First-principles data

## a-InGaZnO₄ (cooling rate 3 K/ps), In atom (bonded to 5 O; 3.86 Å from the defect) at interstitial H (charge +1; as a hydroxyl; nearest metals Zn at 2.4 Å, Zn at 2.5 Å, In at 2.6 Å, In at 2.8 Å and Ga at 3.3 Å)
r2SCAN results
remark: such values missed their lab check, which had only other elements; a learned potential made the glass
C_Q (e²qQ/h) of ¹¹⁵In: -304 MHz
quadrupolar asymmetry: 0.73